| Compound | Space group | expt. | Method | Remark | Result |
|---|---|---|---|---|---|
| orthorhombic F<sub>7</sub>Pu<sub>2</sub>Tl | Cmmm | - | r²SCAN | - | theoretical direct band gap 1.29 eV; theoretical electronic band gap E<sub>g</sub> with SOC included 0.61 eV |
| Na2NbF6 | P42/mnm | - | HSE06 | - | theoretical direct band gap 2.43 eV |
| Na4RaBr6 | Cmcm | - | r2SCAN+rVV10 | - | theoretical direct band gap 4.84 eV; theoretical electronic band gap E<sub>g</sub> with SOC included 4.68 eV |
| C28H30MnN6O8S2 | P-1 | - | HSE06 | - | theoretical direct band gap 1.55 eV |
| alluaudite-type AgCo<sub>3</sub>H<sub>2</sub>O<sub>12</sub>P<sub>3</sub> | - | - | HSE06 | - | theoretical direct band gap 4.46 eV |
| Ba3AgF7 | Cmcm | - | HSE06 | - | theoretical direct band gap 4.80 eV; theoretical electronic band gap E<sub>g</sub> with SOC included 4.72 eV |
| Cs2TiCl2F4 | C2/m | - | HSE06 | - | theoretical direct band gap 4.88 eV; theoretical electronic band gap E<sub>g</sub> with SOC included 4.84 eV |
| orthorhombic Cr<sub>2</sub>IO<sub>8</sub>Pa | Cmmm | - | HSE06 | - | theoretical direct band gap 3.02 eV; theoretical electronic band gap E<sub>g</sub> with SOC included 2.53 eV |
| Mg2Mn3O8 | R3m | - | HSE06 | - | theoretical direct band gap 3.22 eV |
| monoclinic Mn<sub>2</sub>Se<sub>4</sub>Tl<sub>2</sub>Zr | C2/m | - | HSE06 | - | theoretical direct band gap 0.30 eV |
| cubic Au<sub>3</sub>Ho<sub>3</sub>Sb<sub>4</sub> | I-43d | - | HSE06 | 4f levels left out | theoretical direct band gap 1.14 eV; theoretical electronic band gap E<sub>g</sub> with SOC included 0.87 eV; theoretical smallest same-k valence-to-conduction gap with SOC 1.02 eV |
| triclinic Br<sub>2</sub>NiS<sub>6</sub> | P-1 | - | HSE06 | - | theoretical direct band gap 2.22 eV; theoretical electronic band gap E<sub>g</sub> with SOC included 2.21 eV |
| trigonal Br<sub>6</sub>InMgTm | P-31c | - | HSE06 | 4f levels left out | theoretical direct band gap 3.87 eV |
| spinel Cr<sub>2</sub>S<sub>4</sub>Zn | - | - | HSE06 | - | theoretical direct band gap 1.81 eV |
| Na3RhH6 | Pnma | - | HSE06 | - | theoretical direct band gap 4.59 eV; theoretical electronic band gap E<sub>g</sub> with SOC included 4.30 eV; theoretical smallest same-k valence-to-conduction gap with SOC 4.50 eV |
| monoclinic CsCuLaO<sub>3</sub> | C2/m | - | r²SCAN | - | theoretical direct band gap 1.16 eV |
| cubic B<sub>7</sub>BrCr<sub>3</sub>O<sub>13</sub> boracite | - | - | r2SCAN+U | - | theoretical direct band gap 2.55 eV |
| monoclinic C<sub>7</sub>H<sub>13</sub>BF<sub>3</sub>N | P2<sub>1</sub>/m | - | HSE06 | - | theoretical direct band gap 8.25 eV; theoretical electronic band gap E<sub>g</sub> with SOC included 8.19 eV |
| LaP5O14 | P1 | - | r²SCAN | - | theoretical direct band gap 5.88 eV |
| LiTlPdF6 | P42nm | - | r²SCAN | - | theoretical direct band gap 1.86 eV; theoretical electronic band gap E<sub>g</sub> with SOC included 1.81 eV |
| stannite Cu2ZnGeS4 | I-42m | band gap = 2.25 eV (stannite, 300 K, direct) | HSE06 | - | theoretical direct band gap 1.64 eV; theoretical electronic band gap E<sub>g</sub> with SOC included 1.62 eV |
| monoclinic C<sub>6</sub>H<sub>6</sub>Br<sub>2</sub>Cl<sub>2</sub>CuN<sub>4</sub> | C2/c | - | HSE06 | - | theoretical direct band gap 2.71 eV |
| monoclinic Ca<sub>3</sub>CuNi<sub>2</sub>O<sub>16</sub>P<sub>4</sub> | C2/c | - | r2SCAN+U | - | theoretical direct band gap 1.99 eV |
| antifluorite Li<sub>2</sub>Po | - | - | HSE06 | - | theoretical direct band gap 2.69 eV; theoretical electronic band gap E<sub>g</sub> with SOC included 1.88 eV; theoretical smallest same-k valence-to-conduction gap with SOC 1.88 eV |